DFT results

Crystal  Symmetry  System  Theory  Result
PtSe  R-3m  (0001) surface  r²SCAN  work function 5.18 eV
Hf2TiN4  Cmc21  -  r²SCAN  calculated band gap 0.00 eV